First-principles data

| formula | symmetry | system | theory | remark | result |
|---|---|---|---|---|---|
| Mg2ZnCdHg2Te6 | Pmm2 | 1 + 1 superlattice | r²SCAN | - | energy of formation -0.59 eV per atom |
| MoS2 | - | sheet, two layers, parallel, S over S | HSEsol | - | calculated smallest direct gap 2.394 eV |
| ordered In0.5Ga0.5Se0.5Te0.5 | - | 2D form, two layers, turned 180°, Te over a hollow | HSEsol | - | calculated smallest direct gap 1.620 eV |
| ScTaAlAs | Pm, #6 | - | PBE | - | calculated band gap 0.00 eV |
| GeBi2Te4 | - | 2D form, two layers, turned 180°, Te over Te | rev-vdW-DF2 | - | lattice constant a 4.310 Å; mean distance to the nearest neighbour 3.031 Å; height between the outermost atoms 26.57 Å; spacing of the two layers' centres 15.25 Å |
| ordered Al0.25In0.25Ga0.5Sb | P-4m2, #115 | 1 + 1 superlattice | PET-OMat-S (machine-learned potential) | - | volume 31.6 Å³ per atom |
| HfZrCN | P3m1, #156 | - | SCAN | doubtful: it includes the strain energy of another functional's geometry | energy of formation -1.39 eV per atom |
| FeCoPt4Ni2 | Pmmm, #47 | 1 + 1 superlattice | PBEsol | - | net moment 0.91 μB per atom |
| TiWAlC | P63mc, #186 | - | PET-OMAD-S (machine-learned potential) | - | volume 13.2 Å³ per atom |
| half-Heusler DyPtBi | - | - | SevenNet-l3i5 (machine-learned potential) | - | energy of formation -1.04 eV per atom |
| Ni2SnBi | P-6m2, #187 | 3 + 3 superlattice | LAK | - | density of states within about 0.4 eV of the Fermi level 0.516 states/eV per atom |
| ordered ThPSe0.5S0.5 | P4mm, #99 | 1 + 1 superlattice | WC | doubtful: the cells may differ in a second way, such as a distortion that only some of them made, so their differences needn't come from the stated change | density of states within about 0.4 eV of the Fermi level 0.322 states/eV per atom |
| ordered Sn0.5Si0.5O2 | Pmn21, #31 | - | MACE-MPA-0+D3(BJ) (machine-learned potential) | - | volume 10.1 Å³ per atom |
| Hf2TiSnC2O2 | Pm | 2 + 2 superlattice | r²SCAN | - | energy of formation -1.49 eV per atom |
| ordered GaP0.5Sb0.5 | P-4m2, #115 | - | PET-OMat-S+D3(BJ) (machine-learned potential) | - | volume 24.3 Å³ per atom |
| SnSSe | - | 2D form, two layers, parallel, S over Se | HSE03 | doubtful | electron affinity 4.98 eV |
| Mg6O4SeS | P-3m1, #164 | 1 + 1 superlattice | LDA (VWN) | - | density of states within about 0.4 eV of the Fermi level 0.046 states/eV per atom |
| CdF2 | - | sheet, two layers, parallel, F over Cd | PBE+D3(BJ) | - | binding energy of the two layers 0.436 J/m² |
| ordered Mg0.5Zn0.25Cd0.25O | P-4m2, #115 | 1 + 1 superlattice | MACE-MPA-0 (machine-learned potential) | - | bulk modulus 105 GPa |
| CdHg2Zn3Se3S3 | Cm | 1 + 1 superlattice | PBE+D3(BJ) | doubtful: the gap is so narrow that the bands may be crossed or inverted | calculated band gap 0.14 eV |
| ordered Si0.5Ge0.5C3 | P-4m2, #115 | 2 + 2 superlattice | HSE06@PBE | - | calculated band gap 2.19 eV |
| TiCuNiAl | P4mm, #99 | - | PBE | - | density 6.104 g/cm³; mean distance to the nearest neighbour 2.544 Å; lattice constant a 2.889 Å; lattice constant c 6.423 Å; mean distance from Cu to its 14 nearest neighbours 2.796 Å |
| ordered Hf0.25Zr0.25Ti0.5O2 | P2, #3 | 1 + 1 superlattice | PBEsol | - | volume 11.2 Å³ per atom |
| ordered GaP0.5As0.5 | Cm, #8 | - | revPBE+D3(BJ) | - | energy of formation -0.34 eV per atom |